Task: estimate the r2SCAN meta-GGA result for EuMnCoP2 (I-4m2) (remark: doubtful: it relaxed to a cell whose proportions differ from the given one's by over 8%; without LO-TO splitting).
Answer: ω_max(Γ) 368 1/cm

Task: estimate the HSE06 hybrid DFT result for Y2HfNiCu2Al3 (Amm2).
Answer: enthalpy of formation -0.51 eV per atom

Task: estimate the SG4 result for Cu2AlInSe4 (I-4).
Answer: atomic volume 22.6 Å³ per atom

Task: estimate the DFT (PBEsol) result for CaTl2Br4 (C2/m).
Answer: directional harmonic mean hole mass ⟨1/mh*⟩⁻¹ 1.029 m_0, Hill-averaged shear modulus GH 7.72 GPa, Young's modulus E in the Hill approximation 19.30 GPa, Poisson's ratio from the Hill-averaged bulk and shear moduli 0.250 and isotropic aggregate VP 2.054 km/s